Simulation summary

rev-vdW-DF2 run on surface reaction Si2H6* + I* ⟶ SiH3SiH2* + HI* over Si-terminated NbSi2(10-12) with 5.2 nm⁻² of preadsorbed I, supercell area of 1.53 nm² (remark: this method missed its lab check on clean surfaces' barriers; the barrier may be too high, as the path starts above the reactants' lowest state; the layer rearranges into a higher form than its reference, and a lower one may exist; it binds differently on the clean surface; the clean surface's value is doubtful) finished: energy of the transition state less that on the clean surface, both relative to the gas = 2.69 eV
PBEsol ΔSCF on r2SCAN+rVV10 geometries run on a-HfO2 with F coverage of 6.7 nm⁻², Cl atom (bonded to Zr) of intact adsorbed ZrCl4, adsorbate coverage of 0.84 per nm² (remark: not checked against measurements; one small patch, and a learned potential made the glass; the surface is metastable, as it has a lower form; a bond of the surface opens) finished: core-level Cl 2p3/2 binding-energy shift (relative to Cl bonded to Zr in gaseous ZrCl4) = -1.29 eV
RPBE run on TaAl3 [I4/mmm], D022 structure, in uniaxial strain normal to (110), lateral lattice held finished: true tensile stress (at 1.2% tensile strain) = 3.33 GPa, true tensile stress (at 3% tensile strain) = 7.64 GPa, true tensile stress (at 6% tensile strain) = 13.3 GPa, true tensile stress (at 9% tensile strain) = 17.3 GPa, true tensile stress (at 12% tensile strain) = 20.2 GPa, true tensile stress (at 15% tensile strain) = 22.0 GPa
harmonic transition-state theory on r2SCAN+rVV10//rev-vdW-DF2 run on reaction Ni(iPr-dad)* → Ni* + iPr-dad* on Ni/Si-terminated NiSi(010) (axes b < a < c), iPr-dad: 1,4-diisopropyl-1,4-diazabutadiene (remark: the same calculation in rev-vdW-DF2 missed its lab check on barriers) finished: log10 of the backward rate constant in s⁻¹ (300 °C, per site at unit coverages) = 6.1
PBEsol on HSE06 geometries run on wurtzite aluminum nitride [P6_3mc], Ti–Hf complex (Ti_Al–Hf_Al), charge 0, spin 1, about C1 symmetry, nucleus: Al with 4 N at 1.82 to 1.90 Å, 3.23 Å from the atom with the most spin (remark: the isotropic part lacks core polarization) finished: isotropic ²⁷Al hyperfine coupling a = 28.6 MHz, axial ²⁷Al hyperfine coupling b (A∥ = a + 2b) = 1.51 MHz
r2SCAN on r2SCAN+rVV10 geometries run on pristine TiN (100) facet, reacted BuPO3H2 (split into C4H10O3P (on Ti) and H (on Ti)), adsorbate coverage of 0.56 per nm² (remark: other products may be lower) finished: work function with the adsorbate = 3.16 eV
r2SCAN ΔSCF on HSE06 geometries run on amorphous Al2O3 on amorphous InGa3Zn2O8, added S atom (bonded to 2 Al at 2.26 to 2.28 Å, 1 Ga at 2.47 Å and 1 In at 2.87 Å; 0.6 Å into the amorphous Al2O3 from the interface) at an O vacancy with added S (charge 0; 0.6 Å into the amorphous Al2O3 from the interface) in a stack (remark: atoms' shifts narrowly missed their lab check; one small model of the interface; includes a wider rearrangement of the stack) finished: core-level S 2p3/2 binding energy (on a scale that puts the mean O 1s line of the amorphous Al2O3 at 531 eV, calibrated to one measured line of each element) = 161.52 eV
PBEsol on HSE06 geometries run on alpha-alumina [R-3c], Pb substituting for Al (Pb_Al), charge 0, spin 1/2, about C3 symmetry, nucleus: Al with 6 O at 1.88 to 1.96 Å, 2.96 Å from the atom with the most spin finished: quadrupole coupling eQVzz/h of ²⁷Al = 1.96 MHz, net spin on the atom (in its Voronoi cell) = -0.001 electrons
LAK on r2SCAN geometries run on non-crystalline In–Ga–Zn oxide with [In]:[Ga]:[Zn] = 3:1:1, O atom (bonded to 2 In, 1 Ga and 1 Zn; 2.87 Å from the defect) at an O vacancy (charge 0; the missing O was bonded to 1 In and 2 Ga; nearest metals In at 1.5 Å, Ga at 1.6 Å, Ga at 2.4 Å, Zn at 2.7 Å and In at 3.4 Å) (remark: such values missed their lab check; a learned potential made the glass) finished: quadrupole coupling C_Q of ¹⁷O = 3.19 MHz
optB86b-vdW on r2SCAN geometries run on MoSi2 (molybdenum disilicide) [I4/mmm], Co diffusion via vacancies, replacing molybdenum, with a molybdenum-site vacancy as its partner (remark: not checked against measurements; an upper bound; a lower path may be missing; activation energies built on it missed their lab check) finished: migration barrier (within the (001) plane) = 5.73 eV, upper bound on the migration barrier (in all three dimensions) = 6.05 eV, top of the highest hop in which the guest moves (above the lowest guest-vacancy pair) = 3.24 eV
r2SCAN-D4//ωB97X-D3(BJ) run on gaseous Mo(CO)5, name: pentacarbonylmolybdenum finished: adiabatic electron affinity = 2.14 eV
r2SCAN on r2SCAN+rVV10 geometries run on amorphous SiOₓ with x = 1.5 (modelled as Si44O66), reaction Si-Si + H2 → Si-H + H-Si of one molecule with one Si-Si bond, at one 2.36 Å bond picked for a low transition state and for a low product, with the attacked Si bonded to 2 O and 2 Si, and the leaving Si to 2 O and 2 Si at angles of 100°, 101° and 108° to the bond (remark: the same calculation in r2SCAN+rVV10 missed its lab check on reaction energies; the glass is a bond-switching model) finished: reaction energy (from the free gas and the empty glass, negative if favourable) = -0.71 eV